DFT results

Bi3 Rb4 Sb1 Se8 [R-3m, rhombohedral] was studied in r2SCAN+rVV10, where its field gradient Vzz (Bi) equals 1.50 ×10²¹ V/m², its field gradient's asymmetry (Bi) equals 0.32, its quadrupole coupling size (Bi) equals 15.3 MHz, its highest NQR line (Bi) equals 2.53 MHz, its field gradient Vzz (Sb) equals 0.60 ×10²¹ V/m² and its field gradient's asymmetry (Sb) equals 0.00.

Within r²SCAN, Ga4 Ge1 Sr2 Zn3 [P-4m2, tetragonal] is found to have a formation energy of -0.4 eV per atom.